Simulation summary

formula, theory, energy change from the start [eV]
"Si: the Si(001) surface with 3 P and 3 H added, and 2 Si removed, structure 3095c7", PBEsol, -0.83
"HfO2: the (−111) surface of monoclinic HfO2 with 1 O and 4 H added, structure e0470d", r²SCAN, -3.06